Computed values

## ordered W0.625Mo0.375(10-10) surface (space group R32), film 6.1 angstroms in thickness
r2SCAN results
γ_surf: 3.57 J/m2

## GaSrSb (space group Pnma)
PET-OMAD-S (machine-learned potential) results
bulk modulus B_0: 38 GPa